Crystal	Space group	Method	Imaginary part of the dielectric constant due to interband transitions at 0.5 eV	Imaginary part of the dielectric constant due to interband transitions at 0.75 eV	Imaginary part of the dielectric constant due to interband transitions at 1 eV	Imaginary part of the dielectric constant due to interband transitions at 1.25 eV	Imaginary part of the dielectric constant due to interband transitions at 1.5 eV	Imaginary part of the dielectric constant due to interband transitions at 2 eV
Ba2Au6ZnSn	C2/m	r2SCAN meta-GGA	74	54	39	27	21	15